rigid-ion Morse (force field) predicts that cubic BaZrO3 (space group Pm-3m) (-1% biaxial strain in the (110) plane) has a strain energy of 3.251 meV/atom and an average of the two in-plane principal stresses (tension taken as positive) of -3.586 GPa.

SevenNet-l3i5+D3(BJ) (machine-learned potential) gives orthorhombic ordered Ge₀.₂₅Si₀.₇₅O₂ (space group Cmmm) (shear strain of +3.38% between the [010] and [001] directions) a strain energy of 5.073 meV/atom and a shearing stress of 5.835 GPa.